| crystal | symmetry | theory | remark | result |
|---|---|---|---|---|
| VHfI6 | P-31m | PET-OMat-S+D3(BJ) (machine-learned potential) | not the ground state | C44 3.05 GPa; VRH Poisson's ratio 0.238 |
| ZnHgSe2 | P3m1 | PET-OMAD-S (machine-learned potential) | - | C44 17.51 GPa; VRH Poisson's ratio 0.345; longitudinal wave speed c_L in a polycrystal 3.404 km s⁻¹; shear sound speed (polycrystalline) 1.656 km s⁻¹; θ_D from the mean sound velocity 188.2 K |
| Hg4BeSe5 | I-4 | DFT (PBEsol) | - | C44 26.90 GPa; VRH Poisson's ratio 0.349; longitudinal wave speed c_L in a polycrystal 3.220 km s⁻¹; shear sound speed (polycrystalline) 1.550 km s⁻¹; θ_D from the mean sound velocity 175.5 K |
| ScLaAs | P4/nmm | MACE-MPA-0 (machine-learned potential) | - | C44 26.32 GPa; VRH Poisson's ratio 0.259; longitudinal wave speed c_L in a polycrystal 4.188 km s⁻¹; shear sound speed (polycrystalline) 2.388 km s⁻¹; θ_D from the mean sound velocity 272.2 K |
| AlRhMoNb | P4mm | PET-MAD-S 1.6 (machine-learned potential) | doubtful: the cell is unstable against strain in DFT | C44 61.73 GPa; VRH Poisson's ratio 0.335; longitudinal wave speed c_L in a polycrystal 5.723 km s⁻¹; shear sound speed (polycrystalline) 2.852 km s⁻¹; θ_D from the mean sound velocity 382.3 K |
| ScLiSTe | R-3m | PET-OMat-S (machine-learned potential) | - | C44 24.31 GPa; VRH Poisson's ratio 0.357; longitudinal wave speed c_L in a polycrystal 4.145 km s⁻¹; shear sound speed (polycrystalline) 1.956 km s⁻¹; θ_D from the mean sound velocity 231.6 K |
| Al2AsSb | I-42d | MACE-MPA-0 (machine-learned potential) | - | C44 39.64 GPa; VRH Poisson's ratio 0.295; empirically estimated Vickers hardness 4.404 GPa; longitudinal wave speed c_L in a polycrystal 5.030 km s⁻¹; shear sound speed (polycrystalline) 2.714 km s⁻¹; θ_D from the mean sound velocity 303.4 K |
| Al2InMg9 | P4/mmm | SevenNet-0 (machine-learned potential) | - | C44 7.34 GPa; VRH Poisson's ratio 0.401; longitudinal wave speed c_L in a polycrystal 4.605 km s⁻¹; shear sound speed (polycrystalline) 1.870 km s⁻¹; θ_D from the mean sound velocity 226.5 K |
| RhLiCs2F6 | P-3m1 | PET-MAD-S 1.6 (machine-learned potential) | - | C44 6.93 GPa; VRH Poisson's ratio 0.304; longitudinal wave speed c_L in a polycrystal 3.022 km s⁻¹; shear sound speed (polycrystalline) 1.603 km s⁻¹; θ_D from the mean sound velocity 206.7 K |
| Cu2AgAsTe4 | I-42m | HSE06 hybrid DFT | - | C44 28.38 GPa; VRH Poisson's ratio 0.316; longitudinal wave speed c_L in a polycrystal 3.552 km s⁻¹; shear sound speed (polycrystalline) 1.841 km s⁻¹; θ_D from the mean sound velocity 201.6 K |
| Al3In2As5 | I-4m2 | PET-OMAD-S (machine-learned potential) | - | C44 38.69 GPa; VRH Poisson's ratio 0.293; empirically estimated Vickers hardness 4.469 GPa; longitudinal wave speed c_L in a polycrystal 4.703 km s⁻¹; shear sound speed (polycrystalline) 2.544 km s⁻¹; θ_D from the mean sound velocity 289.6 K |
| Ga2Al3Bi5 | I-4m2 | DFT-LDA | - | C44 32.59 GPa; VRH Poisson's ratio 0.267; longitudinal wave speed c_L in a polycrystal 3.441 km s⁻¹; shear sound speed (polycrystalline) 1.940 km s⁻¹; θ_D from the mean sound velocity 205.1 K |
| Be2STe | I-42d | PET-OMat-S (machine-learned potential) | - | C44 63.34 GPa; VRH Poisson's ratio 0.212; longitudinal wave speed c_L in a polycrystal 5.779 km s⁻¹; shear sound speed (polycrystalline) 3.494 km s⁻¹; θ_D from the mean sound velocity 437.2 K |
| CdCsP | P-6m2 | PET-OMAD-S (machine-learned potential) | - | C44 11.63 GPa; VRH Poisson's ratio 0.218; longitudinal wave speed c_L in a polycrystal 3.184 km s⁻¹; shear sound speed (polycrystalline) 1.911 km s⁻¹; θ_D from the mean sound velocity 198.8 K |
| Cu2MgPd3 | P-3m1 | MACE-MPA-0 (machine-learned potential) | - | C44 46.97 GPa; VRH Poisson's ratio 0.336; longitudinal wave speed c_L in a polycrystal 4.535 km s⁻¹; shear sound speed (polycrystalline) 2.252 km s⁻¹; θ_D from the mean sound velocity 306.7 K |
| MoCaAsO6 | P312 | DFT (PBEsol) | doubtful | C44 39.51 GPa; VRH Poisson's ratio 0.306; longitudinal wave speed c_L in a polycrystal 6.109 km s⁻¹; shear sound speed (polycrystalline) 3.230 km s⁻¹; θ_D from the mean sound velocity 465.2 K |
| Cd3Mg2S4Te | R3m | PET-MAD-S 1.6 (machine-learned potential) | - | C44 14.86 GPa; VRH Poisson's ratio 0.357; longitudinal wave speed c_L in a polycrystal 4.318 km s⁻¹; shear sound speed (polycrystalline) 2.034 km s⁻¹; θ_D from the mean sound velocity 229.6 K |
| Al5Cu4Ni | P4/mmm | PET-OMat-S (machine-learned potential) | - | C44 64.33 GPa; VRH Poisson's ratio 0.395 |
| GaIrHfMg | F-43m | PBEsol+D3(BJ)-ATM | - | C44 120.2 GPa; VRH Poisson's ratio 0.342 |
| Pt4Ti | I4/m | EAM (force field) | - | C44 65.97 GPa; max. Γ phonon freq. (computed cell) 240.2 cm⁻¹; VRH Poisson's ratio 0.401; longitudinal wave speed c_L in a polycrystal 4.121 km s⁻¹; shear sound speed (polycrystalline) 1.674 km s⁻¹; θ_D from the mean sound velocity 226.9 K |
| ScNaS2 | P-3m1 | PET-OMat-S+D3(BJ) (machine-learned potential) | - | C44 28.10 GPa; VRH Poisson's ratio 0.244; longitudinal wave speed c_L in a polycrystal 6.102 km s⁻¹; shear sound speed (polycrystalline) 3.553 km s⁻¹; θ_D from the mean sound velocity 434.6 K |
| Sr2Pb | Fm-3m | WC | - | C44 12.84 GPa; VRH Poisson's ratio 0.245; longitudinal wave speed c_L in a polycrystal 3.026 km s⁻¹; shear sound speed (polycrystalline) 1.758 km s⁻¹; θ_D from the mean sound velocity 166.5 K |
| SrNi2Si2 | I4/mmm | PET-OMat-S (machine-learned potential) | - | C44 64.39 GPa; VRH Poisson's ratio 0.250; longitudinal wave speed c_L in a polycrystal 5.323 km s⁻¹; shear sound speed (polycrystalline) 3.072 km s⁻¹; θ_D from the mean sound velocity 397.9 K |
| GaIn6P2As5 | R3m | PET-OMAD-S (machine-learned potential) | - | C44 23.19 GPa; VRH Poisson's ratio 0.297; empirically estimated Vickers hardness 4.055 GPa; longitudinal wave speed c_L in a polycrystal 4.184 km s⁻¹; shear sound speed (polycrystalline) 2.247 km s⁻¹; θ_D from the mean sound velocity 250.1 K |